First-principles data

gaseous Ta(allyl)Cl4, name: (allyl)tetrachlorotantalum by binary-encounter-Bethe (BEB) theory on Hartree-Fock orbitals with an ωB97M-V threshold (remark: not checked against measurements; Hartree-Fock's electronic state may differ from DFT's) => ionization rate constant K$_{iz}$ for Maxwellian electrons at T$_e$ = 2 eV 3.9e-16 m³/s, ionization rate constant K$_{iz}$ for Maxwellian electrons at T$_e$ = 3 eV 3.7e-15 m³/s, ionization rate constant K$_{iz}$ for Maxwellian electrons at T$_e$ = 5 eV 2.7e-14 m³/s, ionization rate constant K$_{iz}$ for Maxwellian electrons at T$_e$ = 10 eV 1.5e-13 m³/s
amorphous Si$_3$N$_4$ surface with 4.3 NH$_2$ nm⁻² and 4.3 NH nm⁻², reaction N-H* + MoO2(acac)2 → N-MoO2(acac)* + Hacac (MoO2(acac)2 = bis(acetylacetonato)dioxomolybdenum) at a full inhibitor layer of acetylacetone (enol) (bound by Hacac + NH2* → C5H7O2* + NH3; 3.4 per nm²), 1.16 nm² cell, gas at 10 Pa by transition-state theory on rev-vdW-DF2//r²SCAN+rVV10 (remark: not checked against measurements; crowded by its periodic images; from a constrained structure, not a true saddle; its edge-sharing tetrahedra may be unusually reactive; one patch of a glass that a learned potential made; the slab has a lower form; with estimated vibrations) => activation energy of the reaction from the adsorbed state, from the local Arrhenius slope at 250 °C 4.67 eV, log10 of the surface reaction rate constant relative to the adsorbed state, k in s⁻¹, T = 250 °C -33.3
unsupported 8-cation-layer HfO$_2$ (-101) slab cleaved from the monoclinic P21/c phase, with 3 H2O taken up on each face per 35 Å² cell by one-shot HSE06 on r²SCAN+rVV10 orbitals and geometries (remark: not checked against measurements; sensitive to the arrangement of H; the k-mesh can miss a band edge) => E$_{vac}$ − E$_{VBM}$ at the surface with the higher E$_{vac}$ 7.15 eV, ionisation energy I measured to the lower of the slab's two vacuum levels 7.08 eV, depth of the conduction band minimum below the higher of the two surface vacuum levels 1.27 eV, E$_{vac}$ − E$_{CBM}$ on the side where the vacuum level is lower 1.20 eV, theoretical band gap E$_g$ (counting any surface states) 5.88 eV
oxygen-deficient Mg-doped rutile TiO$_2$ (1 Ti-site Mg and 1 O vacancy in 8 f.u.), lowest arrangement found, (001) film at -2% biaxial strain, space group Cm, the ideal rutile cell's axes a ≤ b, single domain at 0 K and fixed strain by PBEsol (remark: the same calculation in r2SCAN+rVV10 missed its lab check; the cell is polar, so this may be a frozen ferroelectric's response; undoped rutile TiO2 comes out much too soft) => smallest principal static dielectric constant ε$_s$,min 66.7, intermediate principal value of the static permittivity tensor 108, largest principal zero-frequency dielectric constant 109
Ge-I, pair made of a substitutional Al dopant and a F interstitial ($\mathrm{Al_{Ge}}$–$\mathrm{F_{i}}$), at the measured lattice, charge 0, atom: Ge with 1 Al at 2.42 Å and 3 Ge at 2.43 to 2.44 Å, 2.4 Å from the defect by r2SCAN => Ge Bader charge q (ground state) -0.53 e, shift in the QTAIM atomic charge of Ge from its value in the defect-free crystal -0.53 e
gas-phase reaction AlH2(OiPr) → AlH + iPrOH by transition-state theory on r²SCAN-D4//PBE0-D3(BJ) (remark: not checked against measurements) => log10 of the high-pressure-limit rate constant in s⁻¹ at 200 °C -17.5, log10 of the high-pressure-limit rate constant in s⁻¹ at 300 °C -12.0, log10 of the high-pressure-limit rate constant in s⁻¹ at 400 °C -8.2
amorphous In-Zn-O with In:Zn = 1:1, In atom (bonded to 6 O at 2.14 to 2.32 Å), defect-free, quenched sample 1 by r²SCAN with semicore states (remark: such values missed their lab check, which had only other elements; a learned potential made the glass) => quadrupole coupling constant C_Q of ¹¹⁵In -27 MHz
bare Cu(111) slab, triethylaluminium adsorbed, 0.88 nm² cell, gas at 10 Pa by transition-state theory on optB88-vdW//r²SCAN+rVV10 (remark: not checked against measurements; crowded by its periodic images) => log10(θ) at adsorption-desorption equilibrium for the intact molecule, 250 °C, reactions ignored -3.9
a-InGaZnO$_4$ (low density, 5.24 g/cc), In atom (bonded to 5 O; 3.61 Å from the defect) at an O vacancy holding one H (charge -1; as H on metal; the missing O was bonded to 1 In, 1 Ga and 1 Zn; nearest metals Ga at 1.7 Å, Zn at 1.9 Å, Zn at 2.9 Å, In at 3.2 Å and In at 3.6 Å) by r2SCAN (remark: not checked against measurements; a learned potential made the glass; it may ionize in a larger cell; metals trap two of the electrons, and in HSE06 such forms are almost never as stable as charge +1; without the cell's charged background, about 0.2 eV higher per unit of positive charge; with the core hole its sign may differ) => initial-state In 1s core-level binding energy shift relative to the In average in the defect-free film -0.14 eV, initial-state indium 1s core-electron binding energy minus that of the same atom without the defect -0.17 eV
α-PbO2-type SnO2, stress-free by r²SCAN+rVV10 (remark: this method missed its lab check; the α-PbO2-type cell's phonons weren't tested) => E − E$_{rutile}$ 40.8 meV per formula unit
oxygen atom adsorbed on the Al/Ir termination of IrAl(110), 2.0 O atoms/nm², most stable site by r²SCAN+rVV10 on rescaled rev-vdW-DF2 geometries (remark: the same calculation in rev-vdW-DF2 missed its lab check on pure metals) => ΔE$_{ads}$ for H$_2$O(g) + * → O* + H$_2$(g) (negative if exothermic) -0.41 eV
bare W(110) slab, MoOF4 adsorbed on a full inhibitor layer of aniline (bound by aniline → C6H6N* + ½ H2; 2.0 per nm²), 1.48 nm² cell by optB88-vdW//r²SCAN+rVV10 (remark: not checked against measurements) => energy change on adsorption of the intact molecule (negative if bound) -3.98 eV